DFT results

compound, symmetry, method, remark, result
triclinic CaBiO(PO4), P-1, r2SCAN, -, elastic constant C11 94.6 GPa; elastic constant C12 34.4 GPa; elastic constant C13 25.9 GPa; elastic constant C22 114 GPa; elastic constant C23 31.0 GPa; elastic constant C33 140 GPa
hexagonal EuZnOSe, P63mc, r2SCAN, -, V/N 20.1 A^3/atom
monoclinic Eu5Pd2, C2/c, r2SCAN, -, "normalized volume derivative of the magnetic moment, (V/M)(dM/dV) -0.02; bulk modulus −V(∂P/∂V) 29.0 GPa"
monoclinic Sn2GeS4, P21/m, HSE06, -, calculated electronic band gap 1.68 eV
cubic ScIr3B, Pm-3m, r2SCAN, -, 400–700 nm absorption cross section per volume of a sphere in water in the small-particle limit 7.5 μm²/μm³; 700–1350 nm absorption cross section per volume of a sphere in water in the small-particle limit 4.6 μm²/μm³
hexagonal GdPdAl, P-62m, r2SCAN, -, mean Gd Bader volume 17.9 Å^3; mean Pd Bader volume 28.2 Å^3; mean Al Bader volume 14.5 Å^3
CsCl-type YCd, -, r2SCAN, -, colour parameter L* 75; colour parameter a* -1; CIE 1976 b* coordinate 2; C* value in CIELAB color space 3
orthorhombic La2Pt9Ga16, Immm, r2SCAN, -, La 5d partial density of states at the Fermi level per eV per La atom 0.45; La 4f partial density of states at the Fermi level per eV per La atom 0.095; Pt 5d partial density of states at the Fermi level per eV per Pt atom 0.18; Ga 4s partial density of states at the Fermi level per eV per Ga atom 0.046; Ga 4p partial density of states at the Fermi level per eV per Ga atom 0.28
rhombohedral NiCo3O8, R-3m, HSE06, -, calculated Eg (direct) 2.34 eV
LaSc4S6, Cmcm, r2SCAN, -, bare Drude plasma energy 3.07 eV; smallest eigenvalue of the unscreened plasma frequency tensor 0.97 eV; energy of the lowest plasmon mode 1.87 eV; width of the transparent region above the plasmon frequency 0.00 eV; localised surface plasmon Q factor (−ε1/ε2) for 633 nm light 0.02; solar absorptance of an opaque sample 58 %
hexagonal Y3NiAl3Sn2, P-62m, r2SCAN, -, electronic DOS at the Fermi energy 0.53 per eV per atom
AgTcCl4, P-1, HSE06, -, calculated Eg (direct) 2.62 eV
monoclinic C6Cl10, P21/c, r²SCAN+rVV10, -, minimum C–C interatomic distance 1.35 Å; C–Cl nearest-neighbor distance 1.70 Å
triclinic C20H22Ag2F12O4S4, P-1, r²SCAN+rVV10, -, elastic constant C44 7.8 GPa; elastic constant C55 6.3 GPa; elastic constant C66 5.3 GPa; elastic constant C14 -2.1 GPa; elastic constant C15 -0.3 GPa; elastic constant C16 -0.2 GPa
Li2BaSrAsP, P3m1, r2SCAN, -, formation energy -1.16 eV per atom
monoclinic BeP2O6, P21/c, r2SCAN, -, hole mass along an axis tilted 24° from [101] 6.9 m₀; b-axis hole effective mass 29 m₀; hole effective mass along [10−1] 33 m₀
ScHfGa6, P4/mmm, r2SCAN, -, colour parameter L* 83; colour parameter a* 0.00; CIE 1976 b* coordinate -3; C* value in CIELAB color space 3
monoclinic MnNp2Cl8, C2/m, HSE06, -, calculated electronic band gap 3.36 eV
tetragonal K4CaUSi4O14, P-4n2, r2SCAN, -, E(VB) − E(VB−1) 0.00 eV
orthorhombic Ca2AgAu, Amm2, r2SCAN, -, worst-axis resistivity scaling figure of merit ρ0 × λ 18.7 ×10⁻¹⁶ Ω m²
orthorhombic CoNiB, Fdd2, r2SCAN, -, V/N 9.2 A^3/atom
monoclinic La2IrAuGa, P21/m, r2SCAN, -, Re(ε) at 633 nm 0.59; ε2 at 633 nm 18
hexagonal Nb2V3Fe, P63/mmc, r2SCAN, "metallic, and in good metals electrons carry most of the heat", "B/G 2.45; P-wave velocity VP 6.25 km s⁻¹; speed of sound (transverse waves) 3.21 km s⁻¹; average elastic wave velocity vm 3.60 km s⁻¹; θ_Debye 438 K; κph,min 1.2 W/m·K"
orthorhombic ordered Cd0.6Zn0.4Te0.2Se0.8, Imm2, GW (G0W0 from r²SCAN), -, calculated Eg (direct) 1.55 eV; spectral weight of the quasiparticle peak at the VBM 0.77; quasiparticle residue at the bottom of the conduction band 0.80; calculated band gap including spin-orbit coupling 1.49 eV; calculated Eg^dir (with SOC) 1.49 eV